Simulation summary

## CoPt2Ni5 (No. 139)
DFT (r2SCAN) results
E_f: -0.05 eV/atom

## SnSi3CGe3 (No. 156)
hybrid DFT (HSE06) results
calculated energy gap: 0.00 eV